1. gas-phase La(SiH₃)₃ fragmentation yielding La(SiH₃)₂ and SiH₃: PBE0-D3(BJ)//ωB97X-D3(BJ) (remark: not checked against measurements) bond dissociation energy at 0 K 2.30 eV
2. bare TiN(100) slab, tricarbonyl(2,3-dimethylbutadiene)ruthenium adsorbed on a full inhibitor layer of aniline (bound by aniline → C6H6N* + ½ H2; 4.5 per nm²), less one molecule per cell,, surface cell area 1.78 nm²: optB88-vdW//r²SCAN+rVV10 (remark: not checked against measurements) molecular adsorption energy (negative if bound) -0.69 eV
3. amorphous form of Ga₂O₃, O atom (bonded to 3 Ga at 1.84 to 1.90 Å), melt-quench model no. 4, without defects: r²SCAN with semicore states (remark: such values missed their lab check; a learned potential made the glass) quadrupole coupling C_Q of ¹⁷O 6.18 MHz
4. initially bare Si0.5Ge0.5(100), with buckled dimers (p(2×2)), after adsorbing 8.2 Br per nm², 1.23 nm² supercell: rev-vdW-DF2//r²SCAN+rVV10 (remark: a rebuilt layer, which a real surface needn't reach; one random arrangement of the alloy; r2SCAN+rVV10 missed its lab check on level shifts) shift of the vacuum level from the unmodified surface (against the potential deep in the slab) 0.75 eV
5. Ta (elemental tantalum) (space group Im3̄m, #229), vacancy-mediated jump of one Zr solute atom into an adjacent vacant Ta site, migration path of 2.86 Å, initial-to-final site vector (0.5, 0.5, 0.5) in crystal coordinates: RPBE + a wind-force scattering model (remark: the same calculation in r2SCAN missed its lab check; its sign is often wrong in transition metals) electron-wind coefficient K, the wind's effective charge times the resistivity (negative if pushed along the electron flow) (current along the jump) 88 μΩ cm
6. pristine cobalt (0001) substrate, surface Co atom (bonded to 9 Co, and to C of the adsorbate; 0.2 Å above the adsorbate-free surface's top heavy atom; one of 2 alike) beside reacted W(CO)6 (split into C5O5W (on Co) and CO (on Co)), surface concentration Γ = 1.19 nm⁻²: r²SCAN on r²SCAN+rVV10 geometries (remark: other products may be lower) Bader charge of Co (ground state) 0.12 e, Bader charge of Co (with the core hole, counting its charge) 0.01 e, local spin moment of Co (ground state) 1.61 μB, local spin moment of Co (with the core hole) 0.32 μB, range of the initial-state Co 2p3/2 shifts over the like atoms (highest less lowest) 0.19 eV
7. amorphous SiO2 with 4.1 OH per nm², reaction O-[C5H13O2Si]* + Hf(NEtMe)4 → O-Hf(NEtMe)3* + [C5H13O2Si]NEtMe (Hf(NEtMe)4 = tetrakis(ethylmethylamido)hafnium) at a full inhibitor layer of trimethoxy(propyl)silane (bound by Si(nPr)(OMe)3 + H* → SiC5H13O2* + CH4O; 2.8 per nm²), less one molecule per cell,, 1.45 nm² cell, gas at 10 Pa: transition-state theory on rev-vdW-DF2//r²SCAN+rVV10 (remark: not checked against measurements; crowded by its periodic images; one patch of a glass that a learned potential made; the slab has a lower form; with estimated vibrations) log10 of the rate constant of the reaction from the adsorbed state in s⁻¹ (250 °C) -14.6
8. amorphous InGaZnO₄ bearing 6.9 OH groups per square nanometer, Zr atom (in C11H24N3Zr; bonded to 3 N and 5 C, and to O of the surface) of reacted ZrCp(NMe2)3 (turned into C11H24N3Zr (with H from the slab, on Ga and O)), surface concentration Γ = 0.86 nm⁻²: r²SCAN ΔSCF on r²SCAN+rVV10 geometries (remark: its lab check passed, but had no case like this; one small patch, and a learned potential made the glass; the surface is metastable, as it has a lower form; its calibration, in a metal, may not carry over; other products may be lower; less sure for a transition metal in a compound) core-level Zr 3d5/2 binding energy (from the vacuum level of the adsorbate-free surface, calibrated to one measured line) 186.51 eV
9. tetragonal (P42/nmc) phase of ZrO₂ with cation-site Ta on 6.25% of cation sites and anion-site N on 3.12% of anion sites, 0 GPa, Zr₃₀Ta₂O₆₂N₂ quasirandom supercell, single configuration: hybrid DFT (HSE06) (remark: not checked against measurements) mean optical permittivity 4.84
10. polar orthorhombic (Pca21) Hf0.5Zr0.5O2 with Ga on 3.12% of the cation sites and Ta on 3.12% of the cation sites, stress-free, one quasi-random Hf15Zr15GaTaO64 cell, uniform polarization reversal through the tetragonal structure: HSE06 on r²SCAN+rVV10 geometries (remark: not checked against measurements) switching barrier 42.3 meV per formula unit
11. HI adsorbed on Mo(110): optB88-vdW//rev-vdW-DF2 (remark: the same calculation in rev-vdW-DF2 missed its lab check on binding energies; some starts fell apart, so it may be short-lived) harmonic free energy of adsorption at 10 Pa (200 °C) 0.21 eV, harmonic free energy of adsorption at 10 Pa (300 °C) 0.43 eV, harmonic free energy of adsorption at 10 Pa (400 °C) 0.65 eV
12. amorphous HfO₂ surface bearing 6.7 OH groups per nm², bis(ethylcyclopentadienyl)ruthenium adsorbed on a full inhibitor layer of 3-hexyne (bound by hexyne + H* → C6H11*; 2.5 per nm²), less one molecule per cell,, surface cell area 1.19 nm²: optB88-vdW//r²SCAN+rVV10 (remark: not checked against measurements; crowded by its periodic images; one patch of a glass that a learned potential made) molecular adsorption energy (negative if bound) -1.29 eV
13. gas-phase reaction Nb(NtBu)(NEt2)3 + NH3 → Nb(NtBu)(NH2)(NEt2)2 + HNEt2: r²SCAN-D4//PBE0-D3(BJ) (remark: not checked against measurements; the barrier from the reactants' complex may be much higher) activation enthalpy at 298 K (one step, from separated reactants) 24.8 kJ/mol
14. GaN (gallium mononitride), (B_Ga + Vac_Ga) complex, charge -1, spin 1, about C1 symmetry, nucleus: N with 1 B at 1.60 Å and 2 Ga at 1.99 to 2.00 Å, with the most spin: r²SCAN on HSE06 geometries quadrupole coupling eQVzz/h of ¹⁴N 3.38 MHz, net spin on the atom (in its Voronoi cell) 0.809 electrons
15. amorphous Al₂O₃ bearing 7.2 OH groups per square nanometer, surface O atom (bonded to 3 Al; 3.0 Å below the adsorbate-free surface's top heavy atom) beside intact adsorbed AlMe2Cl, surface concentration Γ = 0.90 nm⁻²: r²SCAN ΔSCF on r²SCAN+rVV10 geometries (remark: its lab check passed, but had no case like this; one small patch, and a learned potential made the glass; the surface is metastable, as it has a lower form; a bond of the surface opens) core-level O 1s binding energy (from the vacuum level of the adsorbate-free surface, calibrated to one measured line) 535.59 eV, core-level O 1s binding-energy shift (relative to the substrate's own line) -0.44 eV, initial-state part of the O 1s shift (relative to the substrate's own line) -0.63 eV, final-state (screening) part of the O 1s shift (relative to the substrate's own line) 0.19 eV
16. Hf_In point defect close to the interface of amorphous Al₂O₃ on amorphous In₃GaZn₂O₈, z = 2.4 Å into amorphous In₃GaZn₂O₈, with z = 0 at interface 1: HISS (remark: one site in one model; shallow levels aren't counted) stable charge across the gap of amorphous In3GaZn2O8 1 e